## perovskite-type Rh$_3$LuB, (221)-oriented surface
DFT (r2SCAN) results
surface energy: 2.44 J/m2

## ScNi2Ge (space group Fm-3m), (110) surface, no spin
DFT (r2SCAN) results
surface energy: 1.29 J/m2

## monoclinic GaK$_3$Te$_3$ (space group P2$_1$/c), (10$\bar{2}$)-oriented surface
r2SCAN+rVV10 results
surface energy: 0.27 J/m2

## tetragonal NbZr$_2$Si$_2$ (space group P4/mbm), (111)-oriented surface
DFT (r2SCAN) results
surface energy: 2.28 J/m2

## rhombohedral Al$_3$Ca$_2$Si (space group R$\bar{3}$m), (20$\bar{2}$5)-oriented surface
DFT (r2SCAN) results
surface energy: 0.98 J/m2

## monoclinic NiNb$_2$As (space group P2$_1$/m), (100)-oriented surface, no spin
DFT (r2SCAN) results
surface energy: 1.88 J/m2

## Co5Al3 (space group Cmmm), (221) surface
DFT (r2SCAN) results
surface energy: 2.32 J/m2

## tetragonal Sn$_2$GaTa$_5$ (space group I4/mcm), (112)-oriented surface
DFT (r2SCAN) results
surface energy: 1.98 J/m2

## rhombohedral CaCrTiP$_3$O$_{12}$ (space group R3c), (11$\bar{2}$0)-oriented surface
r2SCAN+U results
surface energy: 1.16 J/m2

## tetragonal Ga$_2$ZnSiP$_4$ (space group I$\bar{4}$2m), (101)-oriented surface
DFT (r2SCAN) results
surface energy: 1.17 J/m2

## tetragonal Zn$_2$HgCa$_2$Se$_5$ (space group I$\bar{4}$m2), (001)-oriented surface
r2SCAN+rVV10 results
remark: may be polar
surface energy: 1.44 J/m2

## cubic V$_4$TaHf (space group F$\bar{4}$3m), (111)-oriented surface
DFT (r2SCAN) results
surface energy: 2.44 J/m2